DFT (LDA) run on 1L-SnS (SnS-type), at +4% strain along the armchair axis with the other axis held, in a form with no polar shift, on the polar form's lattice (remark: not checked against measurements) finished: total energy with respect to the polar structure = 23.80 meV per 4-atom cell